DFT results

| Crystal | Space group | Theory | Formation energy [eV per atom] |
|---|---|---|---|
| N4 Ta2 Th1 | Pmm2 | r2SCAN meta-GGA | -1.40 |